Computed values

BCl3/Ru(0001) by rev-vdW-DF2 (remark: this method missed its lab check) → Ead (negative = bound) -1.66 eV, energy of formation from HCl(g), BH3(g) and H2(g) -4.07 eV